With GFN1-xTB (tight binding), we obtain for SnGe (F-43m) a V/N of 28 A^3/atom.

Calculations on alpha-tin monoxide (P4/nmm) with DFT (PBE) yield a density of states within about 0.2 eV of the Fermi energy of 0.036 states/eV per atom.